Computed values

## Ti3Au2N2 in P-3m1
r2SCAN meta-GGA results
mass density: 10.43 g cm⁻³
ΔE vs. competing phases: 81 meV/atom
cohesive energy per atom: 5.59 eV/atom
DOS at the Fermi level: 0.49 per eV per atom

## SiSe2 in P2_1/c
HSE06 hybrid DFT results
calculated minimum direct band gap: 3.34 eV
calculated energy gap including spin-orbit interaction: 3.11 eV
experimental value: SiSe2 (phase not stated): band gap = 2.4 eV

## Cs4Na2Gd2H3F9 in Pm-3m
r2SCAN meta-GGA results
average volume per atom: 19.0 A^3/atom

## Zr2O in P-3m1
r2SCAN meta-GGA results
surface energy γ of the lowest-energy face in its most stable termination: 1.26 J m-2
Φ (lowest-energy face, lowest-energy termination): 4.16 eV

## AgBi12Ga11O48 in Cmmm
HSE06 hybrid DFT results
mass density: 8.16 g cm⁻³
ΔE vs. competing phases: 146 meV/atom

## Bi8Ti16O43 in P1
HSE06 hybrid DFT results
calculated energy gap including spin-orbit interaction: 2.19 eV

## SrMgSn2O6 in R-3
r2SCAN+rVV10 results
mass density: 5.75 g cm⁻³
ΔE vs. competing phases: 69 meV/atom
cohesive energy per atom: 5.16 eV/atom

## V2Ga2C in P6_3/mmc, (0001) surface plane
r2SCAN meta-GGA results
WF: 4.25 eV